DFT-PBEsol predicts that Sr<sub>4</sub>OSe<sub>3</sub> in R-3m, no. 166 (remark: doubtful: differences from other cells or methods may come from unequal k-meshes, smearings or other settings) has a mean electronic relative permittivity of 5.290.

DFT-r2SCAN gives InCd<sub>2</sub>NaBr<sub>6</sub> in R3, no. 146 a mean electronic relative permittivity of 4.129 and a long-wavelength refractive index (mean over directions) of 2.032.

DFT-PBEsol predicts that BaCaGe4O10 in P1 has a mean electronic relative permittivity of 4.057 and a long-wavelength refractive index (mean over directions) of 2.014.

DFT-PBEsol gives Rb2K2Na4Se3S in I4mm a mean electronic relative permittivity of 3.902, a long-wavelength refractive index (mean over directions) of 1.975 and a birefringence (extraordinary less ordinary index) of -0.007.